First-principles data

When Y4C7 (space group P21/c) is calculated with DFT-r2SCAN, the shear modulus G is 65.9 GPa, the E is 167 GPa, the Poisson's ratio is 0.26, the D_calc is 4.59 g/cm^3, the K is 117 GPa and the universal elastic anisotropy (A_U) is 0.10.
We ran DFT-r2SCAN on Sn3Ir4La2Ge (space group P-4m2, tetragonal) and found that its shear modulus G is 38.8 GPa, its E is 107 GPa, its Poisson's ratio is 0.37, its D_calc is 11.5 g/cm^3, its K is 141 GPa and its universal elastic anisotropy (A_U) is 0.03.
When AgIn2Ga (space group P4/mmm) is calculated with DFT-r2SCAN, the shear modulus G is 13.4 GPa, the E is 37.4 GPa, the Poisson's ratio is 0.39, the D_calc is 7.98 g/cm^3, the K is 57.8 GPa and the universal elastic anisotropy (A_U) is 0.53.
When Mg23Ce6Si (space group Fm-3m, cubic) is calculated with DFT-r2SCAN, the shear modulus G is 23.6 GPa, the E is 58.9 GPa, the Poisson's ratio is 0.25, the D_calc is 3.06 g/cm^3, the K is 38.9 GPa and the universal elastic anisotropy (A_U) is 0.51.
We ran DFT-r2SCAN on Al4PtSr (space group Cmcm, orthorhombic) and found that its shear modulus G is 53.3 GPa, its E is 129 GPa, its Poisson's ratio is 0.21, its D_calc is 5.45 g/cm^3, its K is 74.2 GPa and its universal elastic anisotropy (A_U) is 0.28.
We ran DFT-r2SCAN on Sn4La3Sr3 (space group Amm2, orthorhombic) and found that its shear modulus G is 29.1 GPa, its E is 71.1 GPa, its Poisson's ratio is 0.22, its D_calc is 5.46 g/cm^3, its K is 42.1 GPa and its universal elastic anisotropy (A_U) is 0.11.
When CuHo2KSe4 (space group Cmcm, orthorhombic) is calculated with r²SCAN+rVV10, the shear modulus G is 30.3 GPa, the E is 76.5 GPa, the Poisson's ratio is 0.26, the D_calc is 6.27 g/cm^3, the K is 53.0 GPa and the universal elastic anisotropy (A_U) is 0.46.
We ran r²SCAN+rVV10 on In4HgTe3 (space group P2/c, monoclinic) and found that its shear modulus G is 12.5 GPa, its E is 33.9 GPa, its Poisson's ratio is 0.36, its D_calc is 7.40 g/cm^3, its K is 39.7 GPa and its universal elastic anisotropy (A_U) is 2.8.
When Sc4Ge2N (space group I4/mmm, tetragonal) is calculated with DFT-r2SCAN, the shear modulus G is 63.4 GPa, the E is 158 GPa, the Poisson's ratio is 0.25, the D_calc is 4.40 g/cm^3, the K is 105 GPa and the universal elastic anisotropy (A_U) is 0.37.
Measurements on CoB (Pnma) find a density of 7.25 g/cm³ (291 K). We ran DFT-r2SCAN on CoB (cobalt monoboride) (space group Pnma, orthorhombic) and found that its shear modulus G is 165 GPa, its E is 424 GPa, its Poisson's ratio is 0.28, its D_calc is 7.67 g/cm^3, its K is 325 GPa and its universal elastic anisotropy (A_U) is 0.23.
When Ga4Mg4Ca3 (space group Immm, orthorhombic) is calculated with DFT-r2SCAN, the shear modulus G is 26.0 GPa, the E is 65.2 GPa, the Poisson's ratio is 0.25, the D_calc is 3.19 g/cm^3, the K is 43.8 GPa and the universal elastic anisotropy (A_U) is 0.84.
We ran DFT-r2SCAN on Y8BSe3S4 (space group R-3m, rhombohedral) and found that its shear modulus G is 55.1 GPa, its E is 136 GPa, its Poisson's ratio is 0.24, its D_calc is 5.09 g/cm^3, its K is 86.8 GPa and its universal elastic anisotropy (A_U) is 0.69.